Computed values

the gas-phase reaction SiMe3(NEt2) + H2O → SiMe2(NEt2)(OH) + CH4 was studied in CCSD(T)//PBE0-D3(BJ), where its ΔH(298 K) of reaction equals -113.4 kJ mol⁻¹.
HfCl4 adsorbed on a full inhibitor layer of butyltrihydroxysilane (bound by Si(nBu)(OH)3 + H* → SiC4H11O2* + H2O; 2.8 per nm²), less one molecule per cell, on a-SiO2 (4.1 OH/nm²) (supercell area of 1.45 nm²) was studied in rev-vdW-DF2//r2SCAN+rVV10 (remark: not checked against measurements; one patch of a glass that a learned potential made; the slab has a lower form), where its energy change on adsorption of the intact molecule (negative if bound) equals -1.39 eV.
Within transition-state theory on r2SCAN+rVV10, the reaction HfCp(NMe2)3 → Hf(C5H5)(NMe2)2* + NMe2* (HfCp(NMe2)3 = (cyclopentadienyl)tris(dimethylamido)hafnium) on clean TiN(100) surface (lateral cell area 1.16 nm², under 10 Pa of gas) (remark: this method missed its lab check on sticking probabilities; a higher saddle may lie on the way; crowded by its periodic images) is found to have an Arrhenius parameter Ea for the rate constant from the adsorbed state at 250 °C of 0.87 eV, a log10(ν / s⁻¹) of the reaction out of the adsorbed state at 250 °C of 12.7, a log10 of the first-order rate constant for reaction of the adsorbed species, in s⁻¹, at 250 °C of 4.3, a log10 of the back-reaction rate constant in s⁻¹ at 250 °C of 2.1 and a log10(forward TOF / s⁻¹) at 250 °C, without the back reaction of 3.8.
the gas-phase reaction Ga(OEt)3 → Ga(OH)(OEt)2 + C2H4 was studied in ωB97M(2)//PBE0-D3(BJ) (remark: not checked against measurements), where its one-step enthalpic barrier at 298 K equals 257.5 kJ mol⁻¹.
La- and Ta-codoped o-HfO2 (Pca2₁), La at 3.12% and Ta at 3.12% of the cation sublattice (stress-free, Hf30LaTaO64 SQS supercell, one configuration) was studied in LDA (remark: not checked against measurements), where its cell parameter a equals 5.194 Å, its b lattice parameter equals 4.997 Å and its c-axis lattice constant equals 5.015 Å.
Within transition-state theory on ωB97M(2)//PBE0-D3(BJ), the gas-phase reaction SiH2Br2 → SiBr2 + H2 (remark: not checked against measurements) is found to have a log10 of the high-pressure-limit unimolecular rate constant k∞ in s⁻¹ at 200 °C of -19.8, a log10 of the high-pressure-limit unimolecular rate constant k∞ in s⁻¹ at 300 °C of -13.9 and a log10 of the high-pressure-limit unimolecular rate constant k∞ in s⁻¹ at 400 °C of -9.8.
Si_i in α-As2Te3 was studied in r2SCAN+rVV10 with HSE06 band edges (remark: a lower state may be missing; the guest may have taken a host atom's site; a further charge may be stable; this method missed its lab check), where its lowest stable defect charge state equals 0.00 e.
SiCl2I adspecies on the Si termination of NiSi2(111) was studied in rev-vdW-DF2, where its q_ads (Bader) equals -0.24 e, its work function change upon adsorption at one adsorbate per 1.15 nm² equals 0.21 eV and its highest adsorbate normal-mode frequency (harmonic approximation) equals 525 cm^-1.